DFT results

We ran r²SCAN+U on RbCuCoF7 in Pc and found that its crystal density is 4.19 g/cm³.
When Rb2Ba4S5 in P2/m is calculated with r²SCAN+rVV10, the crystal density is 3.62 g/cm³ and the atomisation energy per atom is 4.39 eV atom⁻¹.